DFT results

[SOGGA] rhombohedral NiO (No. 166): largest local magnetic moment (spin contribution) = 1.265 μ_B; vs expt.: ordered moment = 2 μB (rhombohedral, for Ni, neutron diffraction)
[LDA] Bi5SbS3Te6, neutral S monovacancy (site 2 of 3) in a sheet, 30-atom cell, μi = μi(pure element) (remark: doubtful: it includes the strain energy of another functional's geometry): ΔEf = 1.61 eV
[PBEsol] tetragonal PdIr2Ti3 (No. 123), (110) face, film thickness 8.1 Å: D(E) averaged from about 0.2 eV below to about 0.2 eV above EF = 1.035 states/eV per atom
[PBEsol] triclinic AgMgCa2Sr2 (No. 2): heat of formation = -0.09 eV per atom
[PBEsol] C40 CrSi2, Si-site Mn, 1 out of 18 (remark: doubtful: the moment doesn't fit the electron count, so bands are partly filled on this k-mesh): net spin magnetisation per cell = 3.295 μ_B, largest local magnetic moment (spin contribution) = 2.748 μ_B
[r²SCAN] cubic MgSr3P (No. 221): D(E) averaged from about 0.4 eV below to about 0.4 eV above EF = 0.808 states/eV per atom
[PBEsol] monoclinic AlGaP2 (No. 12), (100) face, film thickness 6.4 Å: surface energy σ = 0.85 J m-2
[LDA] monoclinic ZrInAgTe3 (No. 11), (010) face, film thickness 8.2 Å: VBM depth below vacuum = 5.20 eV
[HSE12s] MgCd4Se5 (Cm), (010) surface, 8.6 Å film (remark: doubtful: it includes the strain energy of another functional's geometry): surface energy σ = 0.36 J m-2
[PBEsol] tetragonal CoIrZr2 (No. 123), Zr-site Nb, 1 out of 16 (remark: not the ground state): D(E) averaged from about 0.4 eV below to about 0.4 eV above EF = 0.929 states/eV per atom, spin polarization near EF = -1.57 %, net spin magnetisation per cell = 10.22 μ_B, largest local magnetic moment (spin contribution) = 1.205 μ_B
[rev-vdW-DF2] AlPt2, slab cut parallel to the (100) plane, ca. 11 Å thick, outermost platinum exchanged for gold: work function Φ = 5.00 eV
[r²SCAN] Cr6GaGe (Pm-3), Pb substituting for Ga, 1 in 4: lattice parameter a = 4.588 Å, doped-site bond distance d_avg, averaged over the 12 nearest neighbours = 2.669 Å, per-atom volume change ΔV/V0 = 2.542 %
[PBEsol] tetragonal CuIrMg4 (No. 123): elastic stiffness constant C33 = 68.00 GPa, elastic stiffness constant C44 = 67.61 GPa, Poisson's ratio νH in the Hill approximation = 0.233, longitudinal sound velocity vl (polycrystalline) = 4.722 km/s, polycrystalline shear wave velocity = 2.785 km/s, elastic Debye temperature θD = 358.4 K
[SevenNet-l3i5 (machine-learned potential)] Mg4ZrAg5 (P4/mmm): V/N = 18.8 A^3/atom
[AM05] orthorhombic Ni2PtB (No. 63): D(E) averaged from about 0.4 eV below to about 0.4 eV above EF = 0.709 states/eV per atom
[PBEsol] triclinic Al12GeP7As2Sb2 (No. 1), closely spaced dopants: theoretical gap between the highest occupied and lowest unoccupied levels = 0.310 eV
[GAM] monoclinic Zr2HfSe2Te4 (No. 8): D(E) averaged from about 0.2 eV below to about 0.2 eV above EF = 0.233 states/eV per atom
[PBEsol] Ga8Sn (I4/mmm), (100) surface, 8.7 Å film: work function Φ = 4.16 eV
[r²SCAN] CsCaSbCl6 (P312), (11-20) surface, 3.5 Å film: theoretical smallest direct gap = 2.818 eV
[SCAN+rVV10] monoclinic Nb2CuSe6 (No. 12), ultrathin sheet, 1 ML: theoretical energy gap = 0.00 eV
[HSEsol] Ni5Pt4, slab cut parallel to the (100) plane, ~8 Å thick ({110} of the parent cubic lattice), outermost Ni replaced by Fe: theoretical energy gap = 0.00 eV
[PBEsol] rhombohedral Sn3SrCs4Se9 (No. 146), neutral Cs monovacancy (8-fold site), 34-atom supercell: net spin magnetisation per cell = 1 μ_B, largest local magnetic moment (spin contribution) = 0.139 μ_B
[PET-MAD-S 1.6 (machine-learned potential)] cubic Po3Se (No. 229): V/N = 33.3 A^3/atom
[optB88-vdW] tetragonal NbTi2Si2 (No. 127): D(E) averaged from about 0.4 eV below to about 0.4 eV above EF = 0.538 states/eV per atom